First-principles data

1. Ti6NiAs2 in P-62m: r2SCAN meta-GGA ΔEf -0.8 eV per atom